At the HSE06 hybrid DFT level, interstitial C near the interface of SiO2 on the polar faces of 4H-SiC (0.9 Å into the amorphous SiO2 from interface 2, the C face, (000-1), of 4H-SiC against SiO2, bonded to 2 O + 1 Si at charge +1, bonded to 2 O + 2 Si at charge -2) (remark: one site in one model; one charge is only metastable; includes a wider rearrangement of the stack; the defect moves or rebonds away from this site; not converged with the cell's size; its depth differs with its charge; this method missed its lab check; includes rebonding) shows an optical transition level for charge -2 → -1 above EV of 4H-SiC of 1.55 eV, a relaxation energy after the vertical transition from charge -2 to -1 of 2.37 eV and a ΔQ between the relaxed geometries of charge states -1 and -2 of 12.6 amu^½ Å.